DFT results

## Sb2OSe2 (space group Cmc21, No. 36)
r²SCAN results
pressure derivative of the band gap: -30.4 meV/GPa
computed hydrostatic deformation potential of the gap (dE_g/dlnV): 1.20 eV
computed rate of change of the minimum vertical gap with the natural logarithm of volume: 0.17 eV
incompressibility K: 39.4 GPa

## Ni7Zn6Ge2 (space group Fd-3m, No. 227)
r²SCAN results
Ge 4p orbital occupancy per atom: 3.5
occupied Ge 4p band centre relative to EF: -4.20 eV

## Ba3Ir2O9 (space group R-3c)
r2SCAN + spin-orbit coupling results
magneto-crystalline anisotropy energy density K_MCA: 15.4 MJ/m³
MAE: 9.8 meV per magnetic atom

## ordered Rb1.5K0.5MnCl4 (space group P-3m1, No. 164)
r2SCAN+U+rVV10 results
enthalpy of formation: -1.9 eV per atom

## Y8CN3 (space group R-3m, No. 166)
r2SCAN+rVV10 results
bulk modulus K: 78 GPa

## YPt2In7 (space group I4/mmm, No. 139)
r²SCAN results
enthalpy of formation: -0.5 eV per atom

## FeGa2F9 (space group P-3m1)
HSE results
computed minimum direct energy gap: 5.36 eV

## Ba3Mg2In7 (space group R-3m, No. 166)
r²SCAN results
remark: metallic, and in good metals electrons carry most of the heat
bulk/shear modulus ratio: 1.54
longitudinal sound velocity: 3.47 km/s
transverse wave speed cT: 2.04 km/s
average acoustic velocity: 2.27 km/s
Debye temperature (ΘD): 218 K
κL,min: 0.44 W/m-K

## Ba2MgAu3Zn4 (space group P-4m2, No. 115)
r²SCAN results
atomic volume: 23 A^3/atom

## BaFeAl3 (space group Pm-3m)
r²SCAN results
Ba 5p orbital occupancy per atom: 5.9
occupied Ba 5p band centre relative to EF: -13.60 eV
Fe 3d orbital occupancy per atom: 7.1
occupied Fe 3d band centre relative to EF: -2.34 eV
Al 3p orbital occupancy per atom: 2.3
occupied Al 3p band centre relative to EF: -2.71 eV

## Ba2PrRuO6 (space group Fm-3m, No. 225)
r2SCAN shifted to the HSE06 gap results
coefficient of direct absorption for 589 nm light: 0.00 per μm
ideal solar cell efficiency for a 0.5 μm thick absorber with direct absorption only: 5.0 %

## Cs2Sc2TiS6 (space group C2/m, No. 12)
r2SCAN+rVV10 results
DOS effective mass md* of the conduction band: 2.2 m₀
effective density of states in the conduction band at 300 K: 8e+19 per cm³
spacing of the two lowest CBs: 0.12 eV
mh*: 0.64 m₀
hole density-of-states effective mass: 1.9 m₀
Nv at 300 K: 6.4e+19 per cm³